DFT results

[r2SCAN+rVV10] LiBeP (space group P4/nmm, No. 129): net magnetization = 0.0 μB per atom
[r²SCAN] Cr2VO6 (space group P42/mnm): mass density = 4.84 g/cm^3, energy relative to competing phases = 34 meV/atom, atomization energy per atom = 5.55 eV per atom, Fermi-level density of states = 0.16 per eV per atom
[a photodiode's simulation (drift-diffusion, with HSE06's gap and AMSET on r2SCAN's bands)] Ge3MoO6 (space group C2/c): photodiode 3 dB bandwidth = 4.11 GHz, bandwidth-efficiency product = 4.11 GHz, saturation current density J_sat = 996.0 A/cm²
[r2SCAN+rVV10] CaGaSn (space group P6₃/mmc, No. 194), (101̄3) surface: vacuum work function = 4.2 eV
[r²SCAN] HoSc₄Mg₅ (space group P4/mmm, No. 123): mass density = 3.22 g/cm^3, energy relative to competing phases = 4 meV/atom, Fermi-level density of states = 0.92 per eV per atom
[an independent-particle absorption spectrum (r2SCAN, shifted to HSE06's gap)] SrYScTe₄ (space group P2/m, No. 10): calculated absorption onset offset E_onset − E_g = 0.91 eV, birefringence at a wavelength of 589 nm = 1.124, index of refraction at 589 nm = 3.56
[r²SCAN] CuNiF₆ (space group R3̄, No. 148): largest site-resolved magnetic moment = 1.05 Bohr magnetons, magnetisation μ_0M = 0.13 T
[r²SCAN] Fe₇Ni₅ (space group P4/mmm, No. 123): net magnetization = 1.9 μB per atom
[r²SCAN] MgW₃O₉ (space group P3̄m1, No. 164): mass density = 7.11 g/cm^3, energy relative to competing phases = 175 meV/atom, atomization energy per atom = 6.18 eV per atom, Fermi-level density of states = 0.18 per eV per atom
[r2SCAN's bands fitted to HSE06's (with spin-orbit coupling)] LiScS₂ (space group R3̄m, No. 166): input bandgap (HSE06+SOC) = 2.46 eV
[r2SCAN+rVV10] LaP3O9 (space group C2221): mass density = 3.49 g/cm^3, energy relative to competing phases = -4 meV/atom, atomization energy per atom = 5.86 eV per atom [measured: LaP3O9 (amorphous): density = 3.26 g/cm³ (melt-quenched glass)]
[strained cells' stresses (r2SCAN+rVV10)] lead metastannate (space group R3̄, No. 148), temperature: 900, carriers: electrons, doping: 19: longitudinal modulus used as AMSET input = 86 GPa
[vdW-DF-cx] SbS (space group P-3m1): net magnetization = 0.0 μB per atom
[HSE06] Ba₂Cu₃O₅ (space group Cmmm, No. 65): phonon mean free path at which the normalized cumulative κ_L reaches 0.5 (BTE with HSE06, T = 300 K) = 18.5 nm, τ_4ph⁻¹/τ_tot⁻¹ for heat-carrying phonons at T = 300 K (HSE06, Boltzmann equation) = 7.0 %
[r2SCAN+rVV10] AgCuHgSiS₄ (space group I4̄, No. 82), (1 0 0) surface: surface energy γ = 0.6 J/m^2
[r²SCAN] Li₆TlIn₃ (space group P2₁/m, No. 11): net transport spin polarization along the majority-spin direction = 0.00 %, lowest intraband plasma frequency over all polarization directions = 4.10 eV, ħω_p (largest principal component) = 5.18 eV, resistivity–MFP product = 18.9 10⁻¹⁶ Ω m², best-axis ρλ product = 15.1 10⁻¹⁶ Ω m², worst-axis ρλ product = 23.4 10⁻¹⁶ Ω m²
[r2SCAN+rVV10] Tl2Cd5Se8 (space group I-4m2): mass density = 6.13 g/cm^3, energy relative to competing phases = 30 meV/atom, atomization energy per atom = 2.75 eV per atom
[r²SCAN] Sr3Fe2O7 (space group I4/mmm): mass density = 5.48 g/cm^3, energy relative to competing phases = 1 meV/atom, atomization energy per atom = 5.30 eV per atom, Fermi-level density of states = 0.12 per eV per atom
[r2SCAN+D4] Sb4SeS2 (space group R-3m): K_0 = 34 GPa
[Boltzmann equation in r2SCAN+U, with Sb's mass set to 47.9] Li₄Ni₃Ti₃Sb₂O₁₆ (space group Cm, No. 8), temperature: 300, grain: 50, mass of: Sb, mass: 47.9 (remark: without scattering by spins): directionally averaged κ_L at 300 K from the r2SCAN+U phonon BTE with one element's mass altered = 5.22 W/m·K, lattice thermal conductivity along the most conductive direction at 300 K from the Boltzmann transport equation (r2SCAN+U, atomic mass of one element changed) = 6.11 W/m·K, smallest principal value of the lattice thermal conductivity tensor at 300 K from the Boltzmann transport equation with r²SCAN+U and a modified mass for one element = 4.24 W/m·K, ratio of κ_ph in the most conductive direction to that in the least conductive at 300 K with one element assigned a different mass (BTE, r2SCAN with Hubbard U) = 1.44, isotopically pure κ_lat at 300 K (orientational average, phonon BTE, r²SCAN+U, mass substitution on one element) = 5.24 W/m·K, κ_L along a at 300 K (r2SCAN+U BTE, one element's mass changed) = 4.36 W/m·K
[r2SCAN with the gap of HSE06, with independent particles] indium(III) phosphate (space group Pnma, No. 62): k_film(633 nm) = 0.00, thin-film refractive index (n) at λ = 633 nm = 1.71
[r2SCAN+rVV10] tetragonal barium peroxide (space group I4/mmm, No. 139): mass density = 5.74 g/cm^3, energy relative to competing phases = -197 meV/atom, atomization energy per atom = 4.81 eV per atom [measured: density = 5.43 g/cm³ (tetragonal)]
[r²SCAN] Mn₃Cu₁₃ (space group Im3̄m, No. 229), (1 1 0) surface: surface energy γ = 1.7 J/m^2
[r2SCAN+rVV10] Pd₂Bi (space group Cmc2₁, No. 36): mass density = 12.45 g/cm^3, energy relative to competing phases = 47 meV/atom, atomization energy per atom = 4.02 eV per atom, Fermi-level density of states = 0.26 per eV per atom
[Boltzmann equation in r2SCAN+U] cubic Zn₂Ti₃O₈: relative coherence contribution to the lattice thermal conductivity at 300 K (r2SCAN+U) = 6.64 %, κ_lat anisotropy ratio (max/min) at 300 K from BTE calculations using r2SCAN with a Hubbard U correction = 1.00, lowest directional κ_L at 300 K (r2SCAN+U, phonon BTE) = 8.96 W/m·K, average frequency-normalised phonon broadening at 300 K at the r2SCAN+U level = 2.3 %, κ_l,avg (300 K, phonon BTE, r2SCAN+U) = 8.96 W/m·K
[HSE06] CdAlSbTe (space group R3m, No. 160): calculated band-gap energy = 1.6 eV
[Boltzmann equation in the hybrid HSE06] orthorhombic copper zinc silicon sulfide, temperature: 300: average κ_L at 300 K (HSE06, BTE) = 6.21 W/m·K, smallest principal value of the HSE06 BTE lattice thermal conductivity tensor at 300 K = 5.24 W/m·K, κ_ph anisotropy ratio (max/min, 300 K, HSE06-BTE) = 1.31, average fractional linewidth Γ/ω at T = 300 K from the HSE06 phonon BTE = 2.64 %, wave-like tunneling fraction of κ_L at 300 K from the Boltzmann transport equation with HSE06 = 2.50 %
[r2SCAN+rVV10 with independent particles and HSE06's gap, at long wavelengths] Tl₂SnTeSe₄ (space group I4/mcm, No. 140): long-wavelength birefringence in the independent-particle approximation = 0.540, long-wavelength refractive index (IPA) = 3.51
[HSE06] Rh2WO6 (space group P42/mnm), temperature: 300: HSE06 lattice thermal conductivity κ_lat in the c direction at 300 K from the phonon Boltzmann equation = 16.20 W/m·K
[Boltzmann equation in r2SCAN] Y3AlO6 (space group Cmc21): fractional contribution of intermode tunnelling to κ_ph at T = 300 K from the phonon Boltzmann equation in r2SCAN = 8.00 %, mean relative phonon linewidth at 300 K (BTE, r2SCAN) = 1.80 %
[Meep, on r2SCAN+U with the gap of HSE06] Li2Ni3F8 (space group C2/m): 193 nm extinction ratio as a wire-grid polarizer = 0.4 dB, wire-grid polarizer transmittance at 193 nm = 94 %
[r²SCAN] Hf₆In₂N (space group Fm3̄m, No. 225) (remark: the magnetic order is undecided): net magnetization = 0.1 μB per atom